Simulation summary

Q: What does r2SCAN molecular dynamics give for the recoil ejection of H2O from the surface of hydroxylated monoclinic HfO2(001), with 7.6 bridging OH per nm², then modified (added HCl: 5.7 per nm²) (kick along the outward normal to the group H2O as a whole, which has 1 O-Hf bond to the surface and whose O lies 1.14 Å below the highest atom, 1.06 nm² cell at 0 K, one trajectory after a recoil of 1.915 eV) (remark: may be off, as the trajectory didn't conserve energy well)?
A: The maximum slab-atom displacement d_max as the H2O clears the surface is 0.42 angstrom.

Q: What does r2SCAN molecular dynamics give for the recoil ejection of AlF from the surface of clean Al(100) surface after addition of 0.8 F/nm² (kick along the outward normal to the group AlF as a whole with ligands that it shared with its neighbours, which has 8 Al-Al and 1 F-Al bonds to the surface and whose Al lies 1.16 Å below the highest atom, 1.27 nm² cell at 0 K, one trajectory after a recoil of 3.124 eV)?
A: The maximum slab-atom displacement d_max as the AlF clears the surface is 0.21 angstrom.

Task: estimate the r2SCAN molecular dynamics result for the recoil ejection of AlF from the surface of amorphous Al2O3 with fluorine, reconstructed (kick along the outward normal to the group AlF as a whole, which has 3 Al-O bonds to the surface and whose Al lies 1.40 Å below the highest atom, 1.11 nm² cell at 0 K, one trajectory after a recoil of 18.28 eV) (remark: a learned potential made the glass).
Answer: maximum slab-atom displacement d_max as the AlF clears the surface 0.83 angstrom

Task: estimate the r2SCAN molecular dynamics result for the recoil ejection of SiF from the surface of Cl/Si(100)-(2×1) (1 Cl per dimer atom, then Cl → F at 0.8 nm⁻²) (kick along the outward normal to the group SiF as a whole, which has 3 Si-Si bonds to the surface and whose Si lies 1.95 Å below the highest atom, 1.18 nm² cell at 0 K, one trajectory after a recoil of 8.288 eV).
Answer: maximum slab-atom displacement d_max as the SiF clears the surface 0.88 angstrom